{"compound": "monoclinic NaCrWS4", "space_group": "P2/m", "method": "PBE", "formation energy [eV/atom]": -0.7}